| Compound | Symmetry | Case | Functional | Remark | Result |
|---|---|---|---|---|---|
| gaseous [NbCl5]2 | - | name: niobium pentachloride dimer | r2SCAN-D4//ωB97X-D3(BJ) | not checked against measurements | vertical ionization energy 9.96 eV; adiabatic ionization energy 9.54 eV; vertical electron affinity 3.38 eV; adiabatic electron affinity 3.62 eV; anion vertical detachment energy 3.77 eV |
| diamond cubic Si | Fd-3m | Ti on Si's site, net spin 0 μB at charge 0 and 1 μB at charge -1 | DD-r2SCAN | such values missed their lab check | emission width at 0 K (electron capture at charge 0) 0.06 eV; emission width at 0 K (hole capture at charge -1) 0.06 eV |
| gas-phase silylation reaction RhH(CO)₄ + SiH₄ → Rh(SiH₃)(CO)₄ + H₂ | - | - | transition-state theory with Eckart tunneling on r2SCAN-D4//ωB97X-D3(BJ) | not checked against measurements | log10 of the rate constant in cm³ molecule⁻¹ s⁻¹ (100 °C, high-pressure limit) -40.3; log10 of the rate constant in cm³ molecule⁻¹ s⁻¹ (200 °C, high-pressure limit) -34.6; log10 of the rate constant in cm³ molecule⁻¹ s⁻¹ (300 °C, high-pressure limit) -30.9; log10 of the rate constant in cm³ molecule⁻¹ s⁻¹ (400 °C, high-pressure limit) -28.1 |
| clean molybdenum (110) surface | - | MoOF4 adsorbed on a full inhibitor layer of butanethiol (bound by BuSH → C4H9S* + ½ H2; 5.9 per nm²), 1.54 nm² supercell | transition-state theory on r2SCAN+rVV10 | not checked against measurements; it binds more strongly between the inhibitors; rates may be too high at low temperature; the adsorbed precursor is ionized, so this holds only at about one per cell; with estimated vibrations | Arrhenius activation energy of molecular desorption (400 °C) 1.14 eV; log10 of the prefactor of molecular desorption in s⁻¹ (400 °C) 15.9; log10 of the rate constant of molecular desorption in s⁻¹ (250 °C) 4.9; log10 of the rate constant of molecular desorption in s⁻¹ (400 °C) 7.4; log10 of the rate constant of molecular desorption in s⁻¹ (550 °C) 8.9 |
| β-gallium(III) oxide | C2/m | niobium substitutional on gallium, Ga_oct site, charge state +2, scattering by free carriers not included, isotropic average | r2SCAN + T-matrix and Boltzmann transport | this method missed its lab check on dopants that give free carriers; the defect's scattering is probably a little low | lattice thermal conductivity at 300 K (1e17 defects/cm³) 18.7 W/(m K); lattice thermal conductivity at 300 K (1e18 defects/cm³) 18.7 W/(m K); lattice thermal conductivity at 300 K (1e19 defects/cm³) 18.2 W/(m K); lattice thermal conductivity at 300 K (1e20 defects/cm³) 15.2 W/(m K); lattice thermal conductivity at 300 K (1e21 defects/cm³) 8.55 W/(m K) |
| BF₃/AlN(0001) with NH₂ and NH₃ on the top-layer Al atoms in a 3:1 ratio | - | non-dissociative adsorption, θ = 1.00 nm⁻² | r2SCAN+rVV10 | the slab has an unscreened polarization field | net Bader charge on the adsorbate -0.12 e; vacuum level shift on adsorption 1.41 eV |
| H interstitial in a monoclinic HfO₂(010) stack sandwiched between TiN(001) electrodes, with 3.7 more O atoms per nm² | - | in HfO₂ (monoclinic), d = 10.9 Å from the outer electrode plane at interface 1, 9.4x10^13 cm^-2 | r2SCAN meta-GGA | one site in one model | charge state at the electrode's Fermi level 1 e; number of Bader electrons that the electrode gains from the defect 0.58; Bader charge of the H atom 0.59 e; length of the H atom's shortest bond, to O 0.980 Å |
| a-InGaZnO₄ (6.9 OH/nm²) | - | surface Ga atom (bonded to 4 O, and to Cl of the adsorbate; 2.0 Å below the adsorbate-free surface's top heavy atom) beside reacted TaCl5 (split into Cl4Ta (on In and O) and Cl (on Ga)), adsorbate coverage of 0.86 per nm² | HSE06 ΔSCF on r2SCAN+rVV10 geometries | its lab check passed, but had no case like this; one small patch, and a learned potential made the glass; the surface is metastable, as it has a lower form; other products may be lower | core-level Ga 2p3/2 binding-energy shift (relative to the substrate's own line) 0.24 eV |